First-principles data

## monoclinic Ba2SrCaO4 [P2/m, No. 10], +1.8% shear deformation between [100] and [010]
r²SCAN results
remark: without LO-TO splitting
highest optical phonon frequency at Γ: 438 cm-1

## IrPdSi2 [Pmc21]
optB86b-vdW results
volume: 14.7 A^3/atom

## triclinic Mn2AsPSe8 [P-1, No. 2]
r²SCAN results
net magnetization: 0.40 Bohr magnetons per atom

## tetragonal MnCuAl [P4/nmm, No. 129]
WC results
electronic density of states near the Fermi level (within about 0.2 eV): 0.622 states/eV per atom

## rhombohedral Ga2SeS [R3m, No. 160]
PBEsol results
VRH shear modulus G: 25.35 GPa
Young's modulus (Voigt–Reuss–Hill average): 64.45 GPa
elastic stiffness coefficient c11: 95.62 GPa
elastic stiffness coefficient c12: 37.43 GPa
elastic stiffness coefficient c13: 20.84 GPa
elastic stiffness coefficient c33: 78.93 GPa

## tetragonal Li7O2I3 [I4/mmm, No. 139]
HSE06 results
calculated E_gap: 5.28 eV

## Ba2Au2Zn [Immm]
WC results
calculated E_gap: 0.00 eV

## BeCu2GeSe4 [I-42m]
vdW-DF3-opt2 results
ΔEf: -0.34 eV per atom